Calculated properties

* clean Mo(110), surface Mo atom (bonded to H and 10 Mo; level with the adsorbate-free surface's top heavy atom; one of 2 alike) beside the adsorbed product of the step SiH3(NiPr2) → SiH3* + NiPr2*, coverage 0.89 per nm²: RPBE ΔSCF on r2SCAN+rVV10 geometries (remark: its lab check passed, but had no case like this; the product may have lower forms) Fermi-referenced Mo 3d5/2 XPS binding energy calibrated to a single measured peak 227.58 eV, Mo 3d5/2 core-level shift with respect to the substrate line -0.32 eV